DFT results

[r²SCAN+rVV10] C3H7N2O4PS in P21/c, no. 14: C 2p PDOS per atom integrated over occupied states = 2.6, barycentre of the filled part of the C 2p band referenced to the valence band edge Ev = -5.46 eV, H 1s PDOS per atom integrated over occupied states = 0.5, barycentre of the filled part of the H 1s band referenced to the valence band edge Ev = -7.77 eV, P 3p PDOS per atom integrated over occupied states = 1.1, barycentre of the filled part of the P 3p band referenced to the valence band edge Ev = -6.13 eV
[r²SCAN+rVV10] SrErCuTe3 in Cmcm, no. 63: Er 5d PDOS per atom integrated over occupied states = 2.0, Cu 3d PDOS per atom integrated over occupied states = 9.8, barycentre of the filled part of the Cu 3d band referenced to the valence band edge Ev = -2.31 eV, Te 5s PDOS per atom integrated over occupied states = 1.8, barycentre of the filled part of the Te 5s band referenced to the valence band edge Ev = -11.18 eV, Te 5p PDOS per atom integrated over occupied states = 4.9
[r²SCAN+rVV10] Y6Si2BiTe3 in C2/m, no. 12: Bi 6p PDOS per atom integrated over occupied states = 3.8, bismuth 6p band centre (filled states only, Fermi level at zero) = -2.59 eV, Te 5s PDOS per atom integrated over occupied states = 1.7, tellurium 5s band centre (filled states only, Fermi level at zero) = -12.20 eV, Te 5p PDOS per atom integrated over occupied states = 4.6, tellurium 5p band centre (filled states only, Fermi level at zero) = -3.86 eV
[r²SCAN+rVV10] C18H14ClP in P-1, no. 2: C 2p PDOS per atom integrated over occupied states = 3.1, H 1s PDOS per atom integrated over occupied states = 0.7, barycentre of the filled part of the H 1s band referenced to the valence band edge Ev = -5.86 eV, P 3p PDOS per atom integrated over occupied states = 3.0, barycentre of the filled part of the P 3p band referenced to the valence band edge Ev = -3.02 eV, Cl 3p PDOS per atom integrated over occupied states = 5.1
[r²SCAN+rVV10] Ca6SbAs3 in Cmc21, no. 36: As 4p PDOS per atom integrated over occupied states = 5.0, barycentre of the filled part of the As 4p band referenced to the valence band edge Ev = -1.63 eV
[r²SCAN] TiNbMoZn in P4mm, no. 99: Ti 3d PDOS per atom integrated over occupied states = 3.0, titanium 3d band centre (filled states only, Fermi level at zero) = -1.52 eV, Nb 4d PDOS per atom integrated over occupied states = 4.4, niobium 4d band centre (filled states only, Fermi level at zero) = -2.05 eV, Mo 4d PDOS per atom integrated over occupied states = 5.4, molybdenum 4d band centre (filled states only, Fermi level at zero) = -1.98 eV
[r²SCAN] TaPd6Te in P4/mmm, no. 123: Ta 5d PDOS per atom integrated over occupied states = 3.6, tantalum 5d band centre (filled states only, Fermi level at zero) = -3.61 eV, Pd 4d PDOS per atom integrated over occupied states = 9.3, palladium 4d band centre (filled states only, Fermi level at zero) = -3.15 eV, Te 5s PDOS per atom integrated over occupied states = 1.8, tellurium 5s band centre (filled states only, Fermi level at zero) = -12.16 eV
[r²SCAN] Zr2MnGa2 in P4/mbm: Zr 4d PDOS per atom integrated over occupied states = 3.1, zirconium 4d band centre (filled states only, Fermi level at zero) = -1.84 eV, Mn 3d PDOS per atom integrated over occupied states = 5.4, manganese 3d band centre (filled states only, Fermi level at zero) = -3.15 eV, Ga 4s PDOS per atom integrated over occupied states = 1.1, gallium 4s band centre (filled states only, Fermi level at zero) = -6.87 eV
[r²SCAN] Ti6Si2B in P-62m, no. 189: Ti 3d PDOS per atom integrated over occupied states = 2.9, titanium 3d band centre (filled states only, Fermi level at zero) = -1.33 eV, Si 3p PDOS per atom integrated over occupied states = 3.2, silicon 3p band centre (filled states only, Fermi level at zero) = -2.79 eV, B 2p PDOS per atom integrated over occupied states = 2.8, boron 2p band centre (filled states only, Fermi level at zero) = -2.25 eV
[r²SCAN] SrCa2Ag9 in R-3m, no. 166: Ag 4d PDOS per atom integrated over occupied states = 9.9, silver 4d band centre (filled states only, Fermi level at zero) = -4.95 eV
[r²SCAN] La2Fe14B in P42/mnm, no. 136: B 2p PDOS per atom integrated over occupied states = 2.8, boron 2p band centre (filled states only, Fermi level at zero) = -3.58 eV
[r²SCAN] La5Cu4As4O4Cl2 in I4/mmm, no. 139: La 5d PDOS per atom integrated over occupied states = 1.4, lanthanum 5d band centre (filled states only, Fermi level at zero) = -3.73 eV, La 4f PDOS per atom integrated over occupied states = 0.2, lanthanum 4f band centre (filled states only, Fermi level at zero) = -2.89 eV, Cu 3d PDOS per atom integrated over occupied states = 9.7, copper 3d band centre (filled states only, Fermi level at zero) = -3.09 eV
[r²SCAN] Sr2Rh5Si4 in Fmmm, no. 69: Rh 4d PDOS per atom integrated over occupied states = 8.5, rhodium 4d band centre (filled states only, Fermi level at zero) = -3.16 eV, Si 3p PDOS per atom integrated over occupied states = 2.8, silicon 3p band centre (filled states only, Fermi level at zero) = -3.94 eV
[r²SCAN] Mg10Si3O14F4 in Pnnm: Si 3p PDOS per atom integrated over occupied states = 0.9, barycentre of the filled part of the Si 3p band referenced to the valence band edge Ev = -4.08 eV, O 2p PDOS per atom integrated over occupied states = 5.4, barycentre of the filled part of the O 2p band referenced to the valence band edge Ev = -2.34 eV, F 2p PDOS per atom integrated over occupied states = 5.8, barycentre of the filled part of the F 2p band referenced to the valence band edge Ev = -4.35 eV
[r²SCAN] CaMnCoSi2 in I-4m2, no. 119: Mn 3d PDOS per atom integrated over occupied states = 5.8, manganese 3d band centre (filled states only, Fermi level at zero) = -2.82 eV, Co 3d PDOS per atom integrated over occupied states = 8.0, cobalt 3d band centre (filled states only, Fermi level at zero) = -1.88 eV, Si 3p PDOS per atom integrated over occupied states = 3.4, silicon 3p band centre (filled states only, Fermi level at zero) = -3.19 eV
[r²SCAN] Au4In2SnBi in Fmmm: Sn 5s PDOS per atom integrated over occupied states = 1.7, tin 5s band centre (filled states only, Fermi level at zero) = -7.11 eV, Sn 5p PDOS per atom integrated over occupied states = 2.5, tin 5p band centre (filled states only, Fermi level at zero) = -3.46 eV, Bi 6s PDOS per atom integrated over occupied states = 1.9, bismuth 6s band centre (filled states only, Fermi level at zero) = -10.97 eV
[r²SCAN+U] Pu7SeBr12 in R-3, no. 148: Pu 6d PDOS per atom integrated over occupied states = 1.4, Pu 5f PDOS per atom integrated over occupied states = 5.8, plutonium 5f band centre (filled states only, Fermi level at zero) = -1.03 eV, Se 4p PDOS per atom integrated over occupied states = 4.3, selenium 4p band centre (filled states only, Fermi level at zero) = -4.62 eV, Br 4p PDOS per atom integrated over occupied states = 5.2
[r²SCAN] Sc3Pt2Sn3 in P-62m, no. 189: Sn 5p PDOS per atom integrated over occupied states = 2.9, tin 5p band centre (filled states only, Fermi level at zero) = -3.27 eV
[r²SCAN+U] manganese antimonate in C2/m, no. 12: O 2p PDOS per atom integrated over occupied states = 5.1, oxygen 2p band centre (filled states only, Fermi level at zero) = -4.67 eV
[r²SCAN] Lu5In3 in P63/mcm, no. 193: Lu 5d PDOS per atom integrated over occupied states = 2.0, lutetium 5d band centre (filled states only, Fermi level at zero) = -1.53 eV, Lu 4f PDOS per atom integrated over occupied states = 14, lutetium 4f band centre (filled states only, Fermi level at zero) = -5.13 eV, In 5s PDOS per atom integrated over occupied states = 1.1, indium 5s band centre (filled states only, Fermi level at zero) = -5.58 eV
[r²SCAN] LaNbSn3 in P63/mmc, no. 194: La 5d PDOS per atom integrated over occupied states = 2.1, lanthanum 5d band centre (filled states only, Fermi level at zero) = -2.84 eV, La 4f PDOS per atom integrated over occupied states = 0.2, lanthanum 4f band centre (filled states only, Fermi level at zero) = -1.31 eV, Nb 4d PDOS per atom integrated over occupied states = 4.5, niobium 4d band centre (filled states only, Fermi level at zero) = -2.19 eV
[r²SCAN] In7Ga in Fm-3m: Ga 4p PDOS per atom integrated over occupied states = 1.7, gallium 4p band centre (filled states only, Fermi level at zero) = -3.33 eV
[r²SCAN] CsRh(HF2)F4 in P-1, no. 2: F 2p PDOS per atom integrated over occupied states = 5.5, barycentre of the filled part of the F 2p band referenced to the valence band edge Ev = -3.75 eV
[r²SCAN] MgInAlO4 in P4122, no. 91: O 2p PDOS per atom integrated over occupied states = 5.2, barycentre of the filled part of the O 2p band referenced to the valence band edge Ev = -1.90 eV
[r²SCAN] PdPtCu6 in P4/mmm, no. 123: Pd 4d PDOS per atom integrated over occupied states = 9.5, palladium 4d band centre (filled states only, Fermi level at zero) = -2.95 eV, Pt 5d PDOS per atom integrated over occupied states = 9.3, platinum 5d band centre (filled states only, Fermi level at zero) = -3.16 eV, Cu 3d PDOS per atom integrated over occupied states = 9.8, copper 3d band centre (filled states only, Fermi level at zero) = -2.49 eV
[r²SCAN] YFe2GeSi in I4mm, no. 107: Y 4d PDOS per atom integrated over occupied states = 2.3, yttrium 4d band centre (filled states only, Fermi level at zero) = -2.77 eV, Fe 3d PDOS per atom integrated over occupied states = 6.7, iron 3d band centre (filled states only, Fermi level at zero) = -2.74 eV, Ge 4s PDOS per atom integrated over occupied states = 1.3, germanium 4s band centre (filled states only, Fermi level at zero) = -9.42 eV
[r²SCAN+rVV10] CdGa2I2Br2 in C2/m, no. 12: Cd 4d PDOS per atom integrated over occupied states = 10, barycentre of the filled part of the Cd 4d band referenced to the valence band edge Ev = -8.19 eV, Ga 4s PDOS per atom integrated over occupied states = 1.9, barycentre of the filled part of the Ga 4s band referenced to the valence band edge Ev = -3.19 eV, Ga 4p PDOS per atom integrated over occupied states = 1.0, I 5p PDOS per atom integrated over occupied states = 5.4
[r²SCAN] YPt2Au in I4/mmm, no. 139: Y 4d PDOS per atom integrated over occupied states = 2.2, yttrium 4d band centre (filled states only, Fermi level at zero) = -3.30 eV, Pt 5d PDOS per atom integrated over occupied states = 9.1, platinum 5d band centre (filled states only, Fermi level at zero) = -2.77 eV, Au 5d PDOS per atom integrated over occupied states = 9.6, gold 5d band centre (filled states only, Fermi level at zero) = -4.73 eV
[r²SCAN] YCo2P2 in P-3m1, no. 164: Y 4d PDOS per atom integrated over occupied states = 2.3, Co 3d PDOS per atom integrated over occupied states = 8.0, cobalt 3d band centre (filled states only, Fermi level at zero) = -2.08 eV, P 3p PDOS per atom integrated over occupied states = 3.7, phosphorus 3p band centre (filled states only, Fermi level at zero) = -4.50 eV
[r²SCAN] TiNb5Sb2 in P-4m2, no. 115: Sb 5p PDOS per atom integrated over occupied states = 3.4, antimony 5p band centre (filled states only, Fermi level at zero) = -4.14 eV
[r²SCAN] Ag6Ga5 in C2/m, no. 12: Ag 4d PDOS per atom integrated over occupied states = 9.8, silver 4d band centre (filled states only, Fermi level at zero) = -5.27 eV, Ga 4s PDOS per atom integrated over occupied states = 1.3, gallium 4s band centre (filled states only, Fermi level at zero) = -6.15 eV, Ga 4p PDOS per atom integrated over occupied states = 2.2, gallium 4p band centre (filled states only, Fermi level at zero) = -3.86 eV
[r²SCAN] Ni2Zn13 in P-1, no. 2: Ni 3d PDOS per atom integrated over occupied states = 9.1, nickel 3d band centre (filled states only, Fermi level at zero) = -1.76 eV, Zn 3d PDOS per atom integrated over occupied states = 10, zinc 3d band centre (filled states only, Fermi level at zero) = -7.76 eV